| crystal | symmetry | case | functional | remark | result |
|---|---|---|---|---|---|
| alpha-silicon nitride | - | point defect Ir_Si, at the 6c position, 4 × N at ⟨d⟩ = 1.74 Å | r2SCAN with HSE06 band edges | spin-orbit coupling matters here, and is left out; less sure for a partly filled d or f shell; an unsure finite-size correction; a charge may not be stable; the host's gap may be too narrow | trap level Et − Ev (2-/3-) 4.50 eV; trap depth Ec − Et (2-/3-) 1.63 eV |
| tetragonal hafnium oxide | - | point defect As_O | G₀W₀@r2SCAN + r2SCAN relaxation energies | the host's gap may be too narrow; not converged with the cell's size; not checked against measurements | trap level Et − Ev (5+/+) 3.55 eV; trap level Et − Ev (+/-) 3.81 eV |
| monoclinic ZrO2 | P21/c | Rh on Zr's site, net spin 0 μB at charge -1 and 1 μB at charge -2 | DD-r2SCAN | one charge is never the lowest (negative U) | trap level Et − Ev (-/2-) 4.31 eV; trap depth Ec − Et (-/2-) 1.70 eV |
| 4H-silicon carbide | - | point defect Pt_i, minimum-energy configuration at every charge state | DD-r2SCAN | not checked against measurements | trap level Et − Ev (2+/+) 0.77 eV; pressure coefficient of ε(+2/+1) − EV 2 meV/GPa; rate of change with pressure of EC − ET for the (+2/+1) level 1 meV/GPa |
| 2H-molybdenum disulfide | - | point defect F_S | DD-RSH-CAM | a charge may not be stable; this method missed its lab check | trap level Et − Ev (0/-) 1.36 eV; trap depth Ec − Et (0/-) 0.10 eV |
| Zr adatom on free-standing monolayer 2H-WS2 | - | - | DFT-HSE06 | the same atoms are lower as another defect; such values missed their lab check | trap level Et − Ev (+/0) 1.56 eV; trap depth Ec − Et (+/0) 0.80 eV; charge-state transition energy E(+1/0) on the absolute vacuum scale -4.55 eV; trap level Et − Ev (0/-) 2.60 eV; trap depth Ec − Et (0/-) -0.24 eV; charge-state transition energy E(0/-1) on the absolute vacuum scale -3.51 eV |
| Hf on W's site beside an adatom of H in free-standing monolayer 2H-WSe2 | - | - | r2SCAN+rVV10 with spin–orbit coupling | the same atoms are lower as another defect; such values missed their lab check | trap level Et − Ev (0/-) 0.43 eV; trap depth Ec − Et (0/-) 0.99 eV; charge-state transition energy E(0/-1) on the absolute vacuum scale -4.66 eV |
| silicon (Si) | - | Au_Si-F_i pair, N↑ − N↓ equivalent to 0 μB at q = +2 and 1 μB at q = +1 | DD-r2SCAN | it has rearranged away from the named sites | trap level Et − Ev (2+/+) 0.10 eV; trap depth Ec − Et (2+/+) 1.05 eV |